DFT results

Formula, System, Theory, Remark, Result
free-standing (001) slab of polar orthorhombic (Pca21) HfO2 with 2 cation layers, "polar c axis, bare surfaces, positive and negative faces defined by the polarization before relaxation", r2SCAN+rVV10, "not checked against measurements; the film left that phase as it relaxed, and what it became depends on the search; the k-mesh can miss a band edge", ionization potential E_vac − E_VBM at the positively polarized surface 7.57 eV; VBM depth below the vacuum level of the negative polar face 7.57 eV; E_vac − E_CBM at the positive polar face 2.77 eV; electron affinity (EA) on the face with negative polarisation charge 2.77 eV; calculated electronic band gap (counting any surface states) 4.80 eV
a free-standing (111) film of 6 cation layers cut from monoclinic (P21/c) Hf0.5Zr0.5O2, "Hf and Zr in alternate planes, bare", one-shot HSE06 on r2SCAN+rVV10 orbitals and geometries, this method missed its lab check; the k-mesh can miss a band edge, ionisation potential from the bulk valence band maximum averaged over the two faces 8.03 eV
a free-standing (-101) film of 8 cation layers cut from monoclinic (P21/c) ZrO2, with 1 × (O replaced by NH) on each face per 35 Å² cell, one-shot HSE06 on r2SCAN+rVV10 orbitals and geometries, this method missed its lab check; sensitive to the arrangement of H; the k-mesh can miss a band edge, ionisation potential from the bulk valence band maximum averaged over the two faces 7.06 eV